Simulation summary

AlBiS₂ (P2/c), (001) slab, 11.8 Å thin film by WC (remark: doubtful) → work function Φ 4.3 eV
Bi2Te3-type In₂Te₃, free-standing 2D crystal, number of layers: 3 by r2SCAN meta-GGA → work function Φ 5.5 eV